First-principles data

1. tetragonal ScMg₂AgS₄ in I4/mmm, carriers: holes, per-atom: 0.1: r2SCAN superconducting temperature with 0.1 holes per atom in r2SCAN 2.6 K, superconducting temperature by anisotropic theory with 0.1 holes per atom in r2SCAN 2.8 K, electron-phonon coupling λ with 0.1 holes per atom in r2SCAN 0.56, logarithmic mean energy of the phonons that couple with 0.1 holes per atom in r2SCAN 13.1 meV
2. cubic AlLiC in F4̄3m, carriers: holes, per-atom: 0.1: r2SCAN superconducting temperature with 0.1 holes per atom in r2SCAN 0.0 K, superconducting temperature by anisotropic theory with 0.1 holes per atom in r2SCAN 0.0 K, electron-phonon coupling λ with 0.1 holes per atom in r2SCAN 0.25, logarithmic mean energy of the phonons that couple with 0.1 holes per atom in r2SCAN 50.4 meV
3. Si2Se3 in C2, carriers: holes, per-atom: 0.1: r2SCAN superconducting temperature with 0.1 holes per atom in r2SCAN 0.7 K, superconducting temperature by anisotropic theory with 0.1 holes per atom in r2SCAN 0.8 K, electron-phonon coupling λ with 0.1 holes per atom in r2SCAN 0.44, logarithmic mean energy of the phonons that couple with 0.1 holes per atom in r2SCAN 13.0 meV
4. tetragonal BeCdS₂ in I4̄2d, carriers: holes, per-atom: 0.1: r2SCAN superconducting temperature with 0.1 holes per atom in r2SCAN 1.7 K, superconducting temperature by anisotropic theory with 0.1 holes per atom in r2SCAN 2.2 K, electron-phonon coupling λ with 0.1 holes per atom in r2SCAN 0.46, logarithmic mean energy of the phonons that couple with 0.1 holes per atom in r2SCAN 22.2 meV
5. MgSb in Pbca, carriers: holes, per-atom: 0.1: r2SCAN (remark: the doped crystal may be unstable) superconducting temperature with 0.1 holes per atom in r2SCAN 4.6 K, superconducting temperature by anisotropic theory with 0.1 holes per atom in r2SCAN 5.1 K, electron-phonon coupling λ with 0.1 holes per atom in r2SCAN 0.86, logarithmic mean energy of the phonons that couple with 0.1 holes per atom in r2SCAN 8.0 meV
6. rhombohedral Li₂Ge₂Te₃ in R3̄m, carriers: holes, per-atom: 0.1: r2SCAN superconducting temperature with 0.1 holes per atom in r2SCAN 6.5 K, superconducting temperature by anisotropic theory with 0.1 holes per atom in r2SCAN 6.7 K, electron-phonon coupling λ with 0.1 holes per atom in r2SCAN 1.09, logarithmic mean energy of the phonons that couple with 0.1 holes per atom in r2SCAN 7.0 meV
7. orthorhombic InMg₂AgS₄ in Cmmm, carriers: holes, per-atom: 0.1: r2SCAN superconducting temperature with 0.1 holes per atom in r2SCAN 3.3 K, superconducting temperature by anisotropic theory with 0.1 holes per atom in r2SCAN 3.7 K, electron-phonon coupling λ with 0.1 holes per atom in r2SCAN 0.60, logarithmic mean energy of the phonons that couple with 0.1 holes per atom in r2SCAN 13.8 meV
8. rhombohedral SiBCP in R3m, carriers: holes, per-atom: 0.1: r2SCAN superconducting temperature with 0.1 holes per atom in r2SCAN 1.4 K, superconducting temperature by anisotropic theory with 0.1 holes per atom in r2SCAN 1.8 K, electron-phonon coupling λ with 0.1 holes per atom in r2SCAN 0.37, logarithmic mean energy of the phonons that couple with 0.1 holes per atom in r2SCAN 57.3 meV
9. BSe in P63/mmc, carriers: holes, per-atom: 0.1: r2SCAN superconducting temperature with 0.1 holes per atom in r2SCAN 2.3 K, superconducting temperature by anisotropic theory with 0.1 holes per atom in r2SCAN 3.3 K, electron-phonon coupling λ with 0.1 holes per atom in r2SCAN 0.44, logarithmic mean energy of the phonons that couple with 0.1 holes per atom in r2SCAN 37.2 meV
10. rhombohedral AlZnPSe in R3m, carriers: holes, per-atom: 0.1: r2SCAN superconducting temperature with 0.1 holes per atom in r2SCAN 0.1 K, superconducting temperature by anisotropic theory with 0.1 holes per atom in r2SCAN 0.1 K, electron-phonon coupling λ with 0.1 holes per atom in r2SCAN 0.31, logarithmic mean energy of the phonons that couple with 0.1 holes per atom in r2SCAN 17.6 meV
11. HgTe2 in P-421m, carriers: holes, per-atom: 0.1: r2SCAN superconducting temperature with 0.1 holes per atom in r2SCAN 1.0 K, superconducting temperature by anisotropic theory with 0.1 holes per atom in r2SCAN 1.0 K, electron-phonon coupling λ with 0.1 holes per atom in r2SCAN 0.59, logarithmic mean energy of the phonons that couple with 0.1 holes per atom in r2SCAN 4.6 meV